Crystal, Symmetry, Case, Theory, Remark, Isotropic ⁹¹Zr hyperfine coupling a [MHz]
m-zirconia, -, "Ni-for-Zr substitution (NiZr), charge +1, spin 1/2, about C1 symmetry, nucleus: Zr with 7 O at 2.03 to 2.47 Å, 2.47 Å from the atom with the most spin", r2SCAN on HSE06 geometries, "hardly checked against measurements for such a metal; a lower, rearranged state exists; the isotropic part is numerically unsure by about 3 MHz; the isotropic part lacks core polarization; in a test radical the isotropic part was over 25% off the all-electron value", 6.56
HZO, No. 7, "H-W pair (H_i–W_Hf), polar orthorhombic phase, Hf and Zr in alternate (001) planes, charge -1, spin 1, about C1 symmetry, nucleus: Zr with 7 O at 2.04 to 2.26 Å, 3.41 Å from the atom with the most spin", PBEsol on HSE06 geometries, hardly checked against measurements for such a metal; the isotropic part is numerically unsure by about 3 MHz; the isotropic part lacks core polarization, -8.01